Computed values

PET-MAD, by classical dynamics predicts that RbLi₃TiO₄ (space group P-1) (element: Li, temperature: 800, vacancies: 2) (remark: an upper limit) has a base-10 logarithm of the lithium tracer diffusivity D* (or its upper bound) at 800 K and 2% vacancies on the Li sublattice, by MD using a universal MLIP of -7.43 cm²/s and a log₁₀ of the MD-simulated 800 K Li ionic conductivity σ (Li vacancy fraction 2%, universal MLIP, may be an upper limit) of -2.63 S/cm.